DFT (r2SCAN) predicts that La₃RuN in Pnma has a root-mean-square band velocity at EF of 2.95 10⁵ m/s.
DFT (r2SCAN) gives PrMoC₂ in Pnma a root-mean-square band velocity at EF of 3.92 10⁵ m/s.
DFT (r2SCAN) predicts that Ir₂FeAl in Fm3̄m has a root-mean-square band velocity at EF of 4.59 10⁵ m/s.
DFT (r2SCAN) gives Ta₂Te in P4/nmm a root-mean-square band velocity at EF of 2.30 10⁵ m/s and a difference between the maximum and minimum plasma frequencies (r2SCAN) of 1.04 eV.